Computed values

formula; symmetry; system; method; remark; result
HfZrO4; P-1; Cu on Hf's site, an ordered alloy; G0W0 from r²SCAN + r²SCAN relaxation energies; "less sure for a partly filled d or f shell; the host's gap may be too narrow; not converged with the cell's size; not checked against measurements"; (3-/2-) charge transition level above the VBM 4.74 eV
loss of one H atom from adsorbed CH3CH(CH3)OH to the Mo(110) surface, leaving CH3C(CH3)OH* and H*; -; -; optB88-vdW//rev-vdW-DF2; the same calculation in rev-vdW-DF2 missed its lab check; "activation energy (Ea) relative to the adsorbed reactant state 0.95 eV; saddle-point energy with respect to the gaseous reactant -0.13 eV"
tetragonal (P42/nmc) ZrO2 co-doped with Y on 6.25% and Ga on 6.25% of the cation sites, with compensating vacancies on 3.12% of the O sites; -; unstressed, disorder represented by a single Zr28Y2Ga2O62 quasirandom cell; r2SCAN; not checked against measurements; calculated band-gap energy (counting any defect levels) 4.4 eV
amorphous In-Zn-O with In:Zn = 1:2; -; "O atom (bonded to 1 In and 3 Zn; 3.33 Å from the defect) at an O vacancy holding two H (charge +2; as one H on metal and a hydroxyl; the missing O was bonded to 2 In and 2 Zn; nearest metals Zn at 1.9 Å, In at 2.0 Å, In at 2.3 Å, Zn at 3.0 Å and Zn at 3.5 Å)"; LAK on r²SCAN geometries; "such values missed their lab check; a learned potential made the glass"; C_Q (e²qQ/h) of ¹⁷O 1.72 MHz
(110) twin boundary in B20 CoSi; -; -; PBEsol; "not checked against measurements; a lower structure may exist"; γGB 1.160 J m⁻²
clean TiN(100); -; "surface Ti atom (bonded to 5 N, and to N of the adsorbate; level with the adsorbate-free surface's top heavy atom; one of 3 alike) beside adsorbed atomic N, adsorbed at an areal density of 0.86/nm²"; r²SCAN ΔSCF on r²SCAN+rVV10 geometries; "its lab check passed, but had no case like this; its calibration, in a metal, may not carry over; a bond of the surface opens"; Ti 2p3/2 core-level binding energy relative to EF (calibrated against one experimental peak) 454.92 eV
Si vacancy on Si-terminated W5Si3-type W5Si3(100); -; unreconstructed surface, lowest-energy termination; PBEsol; not checked against measurements; effective formation energy, measured from the perfectly stoichiometric bulk crystal at 300 °C 0.56 eV
gas-phase reaction InBr3(NH3) → InBr3 + NH3; -; -; a collision-limit estimate on PBE0-D3(BJ); not checked against measurements; "upper limit of log10 k∞ (k∞ in s⁻¹) at 200 °C 4.8; upper limit of log10 k∞ (k∞ in s⁻¹) at 300 °C 7.0; upper limit of log10 k∞ (k∞ in s⁻¹) at 400 °C 8.5"
gaseous [InI3]2; -; name: indium triiodide dimer; ωB97M-V without VV10//ωB97X-D3(BJ); -; dipole moment 0.82 D
α-Al2O3; R-3c; Pd on Al's site; DD-RSH-CAM; -; emission linewidth at 300 K for electron capture by the 0 charge state 0.94 eV
gas-phase dissociation HfF4(NHMe2)⁻ → HfF3(NHMe2) + F⁻; -; -; ωB97M-V//ωB97X-D3(BJ); "not checked against measurements; the ion is at best metastable; a dipole-bound anion wouldn't show in this basis"; dissociation energy at 0 K 3.36 eV
aqueous [NiF3(OH)(H2O)2]²⁻; -; distorted octahedral, triplet; B3LYP-D4/C-PCM with no outer waters; a species may have a lower form; "min. bond length (Ni-F) 1.971 Å; greatest distance from Ni to a bonded F atom 2.034 Å; Ni–OH bond length 2.038 Å; minimum Ni–O(H2O) bond distance 2.323 Å; longest Ni–O(H2O) bond 2.372 Å"
bixbyite In2O3; Ia-3; Ga on In's site, S6-symmetric In site, charge +2, no free-carrier scattering; r²SCAN + T-matrix and Boltzmann transport; "this method missed its lab check on dopants that give free carriers; the defect's scattering is probably a little low; rough, as an atom is too loosely held to be harmonic"; "threshold defect concentration (10% decrease in lattice thermal conductivity κ_lat, 300 K) 1.7e+19 per cm³; threshold defect concentration (50% decrease in lattice thermal conductivity κ_lat, 300 K) 3.1e+20 per cm³"
tetragonal rutile SnO2; -; Zn–vacancy defect pair (Zn_Sn–V_O), charge 0, atom: Sn with 5 O at 1.95 to 2.04 Å, 2.3 Å from the defect; PBEsol ΔSCF on r²SCAN geometries; such values missed their lab check, which had only other elements; Sn 3d core-electron binding energy shift (ΔCEBE) relative to the pristine lattice 0.52 eV
InGaZnO4 with an amorphous structure; -; "Ga atom (neighbours O at 1.79, 1.83, 1.83 and 1.89 Å; nearest metal Ga at 3.08 Å; 3.79 Å from the defect) at interstitial H (charge +1; as a hydroxyl; nearest metals Ga at 2.4 Å, Zn at 2.5 Å, In at 2.7 Å, Ga at 2.8 Å and In at 3.1 Å)"; HSE06 ΔSCF on r²SCAN geometries; "not checked against measurements; a learned potential made the glass; without the cell's charged background, about 0.2 eV higher per unit of positive charge"; Ga 2p BE shift vs. mean Ga BE of the defect-free film 0.27 eV
interfacial Cl at coincident Mo(110)/w-AlN(000-1) (N-terminated); -; minimum-energy site, areal solute density 1/0.84 nm⁻², commensurate 6:5 surface cells, θ = 19.5°, ε(AlN) = 1.4%, -0.6%; r2SCAN; an idealized interface, with no sites tried inside the AlN; "solute-to-nearest-Mo distance for the Cl solute 2.45 Å; solute-to-nearest-N distance for the Cl solute 2.79 Å; solute-to-nearest-Al distance for the Cl solute 2.82 Å; Bader charge of solute Cl -0.78 e; atomic volume of the Cl solute (Voronoi) 15.1 Å^3"
Li2CdGe; Fm-3m, #225; after r2SCAN structural relaxation; r²SCAN + spin-orbit coupling; the lattice has imaginary phonons at 295 K in one or more functionals; "specific Sharvin conductance, (001) plane 0.563 ×10¹⁵ S/m²; specific Sharvin conductance, (110) plane 0.621 ×10¹⁵ S/m²; specific Sharvin conductance, (111) plane 0.627 ×10¹⁵ S/m²"
beta-Si3N4; P63/m; Ge on N's site, charge 0, spin 1/2, on the N site with 3 Si at a mean 1.73 Å, about C3h symmetry, nucleus: N with 3 Si at 1.71 to 1.74 Å, 3.04 Å from the atom with the most spin, mean of 6 alike; DD-PBE0 on HSE06 geometries; this charge is never the stable one; "¹⁴N isotropic hyperfine coupling constant 5.52 MHz; ¹⁴N dipolar HFCC A_dip (A∥ = A_iso + 2A_dip) 0.82 MHz; e²Qq/h (¹⁴N) -2.20 MHz; Voronoi atomic spin population ρ 0.017 electrons"
Be-substituted wurtzite ZnO (25% cation-site substitution); -; (0001) thin film under 0% biaxial strain, one quasirandom Zn36Be12O48 supercell; LDA; not checked against measurements; "lattice parameter a 3.054 Å; cell length c 4.937 Å"
film of SiO2 on (001) Si0.5Ge0.5 fully strained to Si; -; "Si dangling bond (backed by two Si and one Ge) (charge 0; spin moment 1 μB; 0.8 Å into the Si0.5Ge0.5 from the interface; nearest its centre are Si at 0.0 Å, Si at 2.4 Å and Ge at 2.4 Å) in a stack"; PBEsol on HSE06 geometries; "atoms' shifts narrowly missed their lab check; one small model of the interface; the alloy is an ordered stand-in"; "initial-state shift in the 2p binding energy of one germanium atom caused by the defect centered 3.5 Å away 0.01 eV; initial-state shift in the 2p binding energy of one silicon atom caused by the defect centered 3.5 Å away 0.02 eV; initial-state shift in the 1s binding energy of one oxygen atom caused by the defect centered 3.6 Å away 0.01 eV; initial-state shift in the 2p binding energy of one germanium atom caused by the defect centered 3.8 Å away -0.01 eV; initial-state shift in the 2p binding energy of one silicon atom caused by the defect centered 3.8 Å away 0.01 eV; initial-state shift in the 2p binding energy of one silicon atom caused by the defect centered 3.9 Å away -0.01 eV"
amorphous SiO2 with 4.1 OH per nm²; -; band of the antisymmetric deformation of CH3 bonded to Si (4 modes per cell) at the reacting site after the step O-H* + SiMe3Cl → O-SiMe2Cl* + CH4, 1.5 nm² cell; rev-vdW-DF2; "not checked against measurements; one small patch, and a learned potential made the glass; the product may have lower forms"; infrared intensity per cell for polarization perpendicular to the surface 6.3 km/mol
the aqueous cleavage of the Si-N bond of Si(NH2)3-N(CH3)SiH3 (a cluster model of SiCN) by F⁻; -; 3 further explicit waters, etchant at 1 mol/L, associative path; ωB97M-V/C-PCM//B3LYP-D4; this method missed its lab check; "Gibbs free energy of the reactant complex relative to the separated reactants at 25 °C 43.4 kJ mol⁻¹; Gibbs free energy change at 25 °C from the separated reactants to transition state 1 (Si-F bond-forming step) 74.1 kJ mol⁻¹; ΔG of the first intermediate (adduct) vs. separated reactants at 25 °C 54.1 kJ mol⁻¹; relative free energy of the second transition structure (H transfer) at 25 °C, with the sum of the isolated reactants set to zero 84.7 kJ mol⁻¹; ΔG(separated reactants → adduct Int2) at 25 °C 74.0 kJ mol⁻¹; G(TS3, Si-N breaking) − ΣG(isolated reactants) at 25 °C 72.3 kJ mol⁻¹"
Si(001)-supported HfO2/SiO2 containing La dopants; -; model's only O atom bonded to two Hf and two La in the amorphous HfO2 in a stack; PBEsol on HSE06 geometries; "atoms' shifts narrowly missed their lab check; one small model of the interface; includes this model's interface dipole"; initial-state O 1s binding-energy shift (relative to the mean line inside the amorphous SiO2 on the channel's upper face) -0.90 eV
gaseous Zn(CH2tBu); -; name: (neopentyl)zinc; ωB97M-V//ωB97X-D3(BJ); not checked against measurements; IP_ad 6.73 eV
gas-phase dissociative ionization e⁻ + SiH2(SiMe3) → SiH2 + SiMe3⁺ + 2 e⁻; -; -; PBE0-D3(BJ)//ωB97X-D3(BJ); not checked against measurements; thermodynamic energy threshold E_thr at 0 K 8.95 eV
polar o-phase (Pca21) ZrO2(001) capacitor with SrO-terminated SrVO3(001) top and bottom electrodes shorted together; -; 8 cation planes thick, cubic perovskite SrVO3 strained to fit the film, abrupt single-domain model, polarization counted from cubic fluorite; RPBE on r²SCAN+rVV10 geometries; "the same calculation in r2SCAN+rVV10 missed its lab check; the electrode is strained by up to 6.3%; sensitive to spin; includes any change in the interface's bonding"; Φn(P away from electrode) − Φn(P toward electrode) -0.24 eV
HfSiO4; I4_1/amd, #141; B–H defect pair (B_Si–H_i), charge-state-specific ground-state geometry; DD-r²SCAN; "the pair may not be bound; not checked against measurements"; "lowest of the three principal elastic dipole components, charge -2, Fermi level pinned to the VBM (positive = lattice dilation) 0.5 eV; middle principal elastic dipole moment at charge -2, Fermi level at VBM (sign convention: positive expands the crystal) 3.3 eV; P_max(q = -2, EF = E_VBM), largest eigenvalue of the elastic dipole tensor (positive = expansion) 12.6 eV"
gas-phase reaction LaCp2(OiPr) → LaCp2 + OiPr; -; -; PBE0-D3(BJ); -; "interatomic distance from lanthanum to the oxygen atom of the leaving ligand in the reactant 2.128 Å; total bond order to the leaving ligand (Wiberg-Mayer analysis) 1.06; relaxed stretching force constant of the bond being broken 242 N/m; Σq_Bader over the atoms of the leaving ligand, reactant state -0.70 e; De (frozen fragment geometries) 475 kJ mol⁻¹"
GaN; -; P-for-Ga substitution (P_Ga), defects of charge +2 at 1×10²⁰ cm⁻³, no scattering by free electrons or holes, mean over crystal directions; PBEsol (partly with r²SCAN force constants) + T-matrix and Boltzmann transport; "the same calculation in r2SCAN missed its lab check on dopants that give free carriers; the defect's scattering is probably a little low"; lattice thermal conductivity κL at 300 K including only the force-constant perturbation of the defect 153 W m-1 K-1
amorphous In-Ga-Zn-O (In:Ga:Zn = 1:3:2); -; "Ga atom (neighbours O at 1.80, 1.83 and 1.88 Å; H at 1.63 Å; nearest metal Ga at 3.05 Å; 1.63 Å from the defect) at an O vacancy holding two H (charge 0; as two H on metals; the missing O was bonded to 2 Ga and 1 Zn; nearest metals Ga at 1.9 Å, Ga at 2.0 Å, Zn at 2.2 Å, Ga at 3.1 Å and Ga at 3.2 Å)"; r²SCAN ΔSCF; "not checked against measurements; a learned potential made the glass"; Ga 2p BE shift vs. mean Ga BE of the defect-free film -0.06 eV
amorphous In-Ga-O with In:Ga = 3:1; -; O atom (bonded to 3 In at 2.11 to 2.19 Å), quenched sample no. 3, free of defects; r2SCAN; "such values missed their lab check; a learned potential made the glass"; "C_Q (e²qQ/h) of ¹⁷O 4.51 MHz; EFG tensor asymmetry 0.73"
perovskite polymorph of SrTiO3; -; (111) film at +0.5% biaxial strain, space group Cc, pseudocubic axes a ≤ b ≤ c, single domain at 0 K and fixed strain; PBEsol; "the same calculation in r2SCAN+rVV10 missed its lab check; a very soft mode makes the permittivity uncertain normal to the film; functionals disagree over twofold along one direction; functionals disagree on how polar it is; the cell is polar, so this may be a frozen ferroelectric's response; its symmetry isn't settled; omits the quantum motion that keeps real SrTiO3 non-polar"; "average static dielectric constant 252; static k value in the film thickness direction 188; total (electronic + ionic) dielectric constant along a 139; total (electronic + ionic) dielectric constant along b 308; static dielectric constant along c 308"